{"formula": "Si at the Σ13 (431)[-111] symmetric tilt grain boundary in bcc W", "case": "0.98 solute atoms per nm²", "xc": "r2SCAN", "remark": "this method missed its lab check", "ΔE_seg of the lowest-energy segregation site vs. the most stable bulk W site (negative = favourable) [eV]": -1.21}